Simulation summary

r2SCAN meta-GGA predicts that N substituting for O in Ba2ScAuO6 (space group Fm-3m) (1 in 24) has a net spin moment of the cell of 1 μB and a largest spin moment on one atom of 0.714 μB. HLE16 gives F substituting for O (site 2 of 3) in Na3NpO4 (space group Fmmm) (1 in 16) a net spin moment of the cell of 9.001 μB and a largest spin moment on one atom of 3.124 μB. r2SCAN meta-GGA predicts that silicon-site bismuth in alpha-quartz SiO2 (space group P3221, #154) (1 of 9 replaced) has a net spin moment of the cell of 1 μB and a largest spin moment on one atom of 0.305 μB. mBEEF gives sulfur-site antimony in H1 Na1 S1 (space group R3m, #160) (1 of 12 replaced) a net spin moment of the cell of 1.001 μB and a largest spin moment on one atom of 0.320 μB. MS-B86bl predicts that a neutral oxygen self-interstitial in As1 Mn1 O1 Zn1 (space group P4/nmm, #129) (32-site supercell) (remark: doubtful) has a net spin moment of the cell of 1.181 μB. DFT (PBEsol) predicts that nickel-site bismuth in spinel Ni2GeO4 (1 of 8 replaced) has a net spin moment of the cell of 13 μB and a largest spin moment on one atom of 1.543 μB. r2SCAN+rVV10 predicts that copper-site iron in delafossite CuAlO2 (space group R-3m, #166) (dopant: Fe, 25%) has a net spin moment of the cell of 3 μB and a largest spin moment on one atom of 2.776 μB. r2SCAN meta-GGA gives phosphorus-site silicon in Br1 P1 Zn2 (space group I-42d, #122) (1 of 10 replaced) a net spin moment of the cell of 1 μB and a largest spin moment on one atom of 0.214 μB. HSE06 hybrid DFT predicts that calcium-site scandium in Ca1 I1 N1 Sr1 (space group R3m, #160) (1 of 7 replaced) (remark: doubtful) has a net spin moment of the cell of 0.000 μB and a largest spin moment on one atom of 0.000 μB. DFT (PBEsol) gives Ge substituting for Cu in Cu2CdSiS4 (space group Pmn21) (1 in 8) (remark: doubtful) a net spin moment of the cell of 0.260 μB and a largest spin moment on one atom of 0.059 μB. r2SCAN meta-GGA gives Cl substituting for S (site 5 of 7) in Mg4Zn4S7Se (space group Pm) (1 in 14) (remark: doubtful) a net spin moment of the cell of 1 μB and a largest spin moment on one atom of 0.138 μB. r2SCAN meta-GGA gives Br substituting for F in NaLi2MoF6 (space group R-3) (1 in 24) a net spin moment of the cell of 12 μB and a largest spin moment on one atom of 1.979 μB. MS0 gives Be substituting for Bi in rhombohedral BiFeO3 (space group R3c) (1 in 8) a net spin moment of the cell of 1 μB and a largest spin moment on one atom of 3.985 μB. DFT (PBEsol) gives sulfur-site arsenic (next to 2 Al) in Ac1 Al1 S3 (space group C2/m, #12) (1 of 18 replaced) a net spin moment of the cell of 1 μB and a largest spin moment on one atom of 0.293 μB. HSE12 gives niobium-site titanium in Ba2 Fe1 Nb1 O6 (space group P4/mmm, #123) (1 of 4 replaced) (remark: not the ground state) a net spin moment of the cell of 19 μB and a largest spin moment on one atom of 4.123 μB. DFT (PBEsol) predicts that a neutral oxygen vacancy (site 2 of 3) in Co1 O6 Re1 Sr2 (space group P21/c, #14) (40-site supercell) (remark: not the ground state; doubtful) has a net spin moment of the cell of 6 μB and a largest spin moment on one atom of 2.238 μB. r2SCAN meta-GGA gives a neutral vanadium-on-magnesium antisite defect in Mg2 O3 V1 (space group C2/m, #12) (48-site supercell) (remark: doubtful: the run may have ended in a false, metastable or unconverged electronic or spin state) a net spin moment of the cell of 1 μB. MVS predicts that a neutral P vacancy in B4PAs2Sb (space group Pmm2) (32-atom cell) (remark: doubtful: the moment doesn't fit the electron count, so bands are partly filled on this k-mesh) has a net spin moment of the cell of 0.502 μB and a largest spin moment on one atom of 0.167 μB. r2SCAN+D3(BJ) gives a neutral interstitial hydrogen atom in beta-Na2ThF6 (27-site supercell) a net spin moment of the cell of 1 μB and a largest spin moment on one atom of 0.347 μB. r2SCAN+D3(BJ) gives Cd substituting for Zr in orthorhombic CaZrO3 (space group Pnma) (1 in 8) a net spin moment of the cell of 2 μB and a largest spin moment on one atom of 0.260 μB. DFT-LDA predicts that a neutral Cd vacancy (site 3 of 5) in Cd5Hg2ZnS8 (space group Cm) (48-atom cell) (remark: doubtful: the moment doesn't fit the electron count, so bands are partly filled on this k-mesh) has a net spin moment of the cell of 0.841 μB and a largest spin moment on one atom of 0.172 μB. r2SCAN meta-GGA predicts that antimony-site tin in In4 P3 Sb1 (space group P1, #1) (1 of 4 replaced) (remark: doubtful: the moment doesn't fit the electron count, so bands are partly filled on this k-mesh) has a net spin moment of the cell of 0.667 μB and a largest spin moment on one atom of 0.106 μB. DFT (PBEsol) gives cadmium-site copper in Cd1 Mg1 O4 Zn2 (space group I-4, #82) (1 of 5 replaced) a net spin moment of the cell of 1 μB and a largest spin moment on one atom of 0.566 μB. r2SCAN meta-GGA predicts that chromium-site gold in C40 CrSi2 (space group P6222, #180) (1 of 9 replaced) has a net spin moment of the cell of 1 μB and a largest spin moment on one atom of 0.664 μB.